Simulation summary

At the HSE03 level, the (110) face of Ba-Sr-In compound BaSrIn (F-43m, cubic) (film thickness 8.6 Å) (remark: doubtful: it includes the strain energy of another functional's geometry) shows a surface energy σ of 0.4 J m⁻².

At the HISS level, the (110) H1 N1 Zr1 surface (F-43m, cubic) (film thickness 5.3 Å) shows a calculated electronic band gap of 2.4 eV.

According to LDA, Cu2Sb-type MnAlGe (P4/nmm) has a mean density of states in a window of roughly ±0.4 eV centred on E_F of 0.614 states/eV per atom, a spin polarisation in the vicinity of the Fermi level of -44.07 % and a maximum local spin moment of 1.666 μ_B. As measured, MnAlGe (P4/nmm) has an ordered moment of 1.7 μB (Cu2Sb type, for Mn, M(I) site).

At the PET-MAD-S 1.6 (machine-learned potential) level, the (10-10) face of magnesium ruthenium arsenide (MgRuAs) (P-62m, hexagonal) (film thickness 11.6 Å) shows a surface energy σ of 1.5 J m⁻².

According to PET-OMAD-S (machine-learned potential), a phosphorus atom occupying a tellurium lattice site (3-fold site) in Sb4 Te3 (R-3m, rhombohedral) (1 of 12 replaced) has a substitutional energy of 0.6 eV.

At the r²SCAN level, a neutral interstitial carbon atom in zirconium cobalt silicide (ZrCo3Si2) (P6/mmm, hexagonal) (simulation box of 36 atoms) shows a maximum host-atom displacement Δr_max of 0.252 Å.

According to PBEsol+D3, a zinc atom occupying a bismuth lattice site in bismuth oxyselenide (Bi2O2Se) (I4/mmm, tetragonal) (1 of 10 replaced) (remark: doubtful: a missing or small moment may come from starting with too little spin, or none) has a total spin moment per cell of 0.000 μ_B and a maximum local spin moment of 0.000 μ_B.

According to PBEsol+DMFT, neutral antisite gallium on the manganese sublattice in magnesium manganese gallium nitride (Mg2MnGaN4) (Pmn21, orthorhombic) (simulation box of 32 atoms) has a maximum PM-phase persistent d-shell moment of 1.765 μ_B and a max. d-shell μ_inst of 2.346 μ_B.

According to WC, the (110) surface of La2Rh2Au (Cmmm) (7.6 Å film) has a mean density of states in a window of roughly ±0.2 eV centred on E_F of 0.607 states/eV per atom.

At the r2SCAN+SOC level, neutral antisite gold on the antimony sublattice in gold indium antimonide (Au4In3Sb) (I4/mmm, tetragonal) (simulation box of 32 atoms) (remark: doubtful) shows a mean density of states in a window of roughly ±0.4 eV centred on E_F of 0.362 states/eV per atom.

At the HISS level, the (100) face of potassium silver vanadium selenide (K2AgVSe4) (Fddd, orthorhombic) (film thickness 7.3 Å) (remark: doubtful) shows an IP of 4.3 eV.

According to r²SCAN, the (100) face of lead mercury selenide (PbHg4Se5) (Imm2, orthorhombic) (film thickness 6.6 Å) has an E_vac − E_CBM of 4.3 eV.

According to PBEsol, a neutral cobalt vacancy defect (site 2 of 4) in Ti-Nb-Co compound TiNb3Co8 (P3m1, trigonal) (36-atom cell, μ_i = μ_i(pure element)) has a formation energy E_f of 2.3 eV.

At the PBEsol level, Hf3RhCo2Al3 (P-62m) shows a B_0 of 164 GPa.

According to PBEsol, a neutral P vacancy in Ga4N2PAs (Pm) (32-atom cell) has a mean density of states in a window of roughly ±0.4 eV centred on E_F of 0.112 states/eV per atom.

At the r²SCAN level, the Nb-Rh-Al compound NbRhAl2 (Cmmm, orthorhombic) shows a unit cell dimension a of 4.157 Å, a b lattice parameter of 4.158 Å, a unit-cell parameter c of 6.901 Å, a density ρ of 6.955 g cm⁻³, an average nearest-neighbour interatomic distance of 2.632 Å and an average distance from Nb to its 12 nearest neighbors of 2.885 Å.